Simulation summary

CaWO4 (Cmc2_1, #36) (spin-paired calculation) was studied in r²SCAN, where its formation energy equals -2.77 eV per atom. Experimentally, CaWO4 (I41/a) has a formation enthalpy of -392.5 kcal/mol (298 K). ScNb3O6 (P6_3/mcm, #193) was studied in GGA-PBEsol, where its G-modulus equals 120 GPa and its Young's modulus E equals 294 GPa. VW4MnZn6Al12 (Pm, #6) was studied in vdW-DF-cx, where its max. atomic moment equals 1.97 μ_B, its magnetisation μ0M equals 0.00 T, its absolute value of the spin polarization at EF equals 0.00 % and its energy by which FM order is favored over the best competing order equals -36 meV per magnetic atom. HfMoN3 (Cmcm, #63) was studied in r²SCAN, where its V/N equals 10.5 Å³/atom. Within r²SCAN, the (112) face of Sc5Zr2Ta3Os10 (C2/m, #12) is found to have a surface energy of 2.95 J/m². ZnGa2SnN4 (Pc) was studied in r²SCAN, where its theoretical density equals 6.37 g/cm³, its formation energy with respect to competing phases equals 5 meV per atom and its cohesive energy (E_coh) equals 4.06 eV per atom. Cu3ScAl2O6 (P6_3/mcm, #193) was studied in r²SCAN, where its magnetization M equals 0.00 Bohr magnetons per atom. NbNi8 (I4/mmm) was studied in r²SCAN, where its max. atomic moment equals 0.44 μ_B, its magnetisation μ0M equals 0.29 T, its absolute value of the spin polarization at EF equals 68 % and its energy by which FM order is favored over the best competing order equals 12 meV per magnetic atom. K2Sn2O3 (I213) was studied in G0W0@r²SCAN, where its calculated difference between the direct and fundamental G0W0 band gaps without excitonic effects equals 0.05 eV. Within r²SCAN, the (110) face of Cu3Ta4O12 (C2/m, #12) is found to have a surface energy of 0.71 J/m². Within r²SCAN, Pb2Sc4Ta3N6 (R3m) is found to have a theoretical density of 9.70 g/cm³, a formation energy with respect to competing phases of 144 meV per atom, a cohesive energy (E_coh) of 6.40 eV per atom and a DOS at EF of 0.22 per eV per atom. Within r²SCAN, YIr(CN)4 (I4/m, #87) is found to have a magnetization M of 0.00 Bohr magnetons per atom. Within r²SCAN, MgZnWO5 (C2/c, #15) is found to have a magnetization M of 0.00 Bohr magnetons per atom. Ca2ScRu2 (I4/mmm, #139) was studied in r²SCAN, where its theoretical density equals 4.91 g/cm³, its formation energy with respect to competing phases equals 193 meV per atom, its cohesive energy (E_coh) equals 4.21 eV per atom and its DOS at EF equals 0.86 per eV per atom. The point defect H_i in W3Mo3Ge2Si10 (Cmmm, #65) was studied in r²SCAN, where its change in total magnetization of the cell upon insertion of one H atom equals 0.00 μ_B. The (210) face of Ag2CdO(CO3) (Pmma, #51) was studied in r²SCAN+rVV10 (remark: perhaps lowered by a distortion), where its surface energy equals 0.62 J/m².